{"formula": "Cd3S2Te", "sg": "P3m1", "case": "(11-20) surface, 6.4 Å film", "xc": "HSE06", "surface energy [J/m²]": 0.30}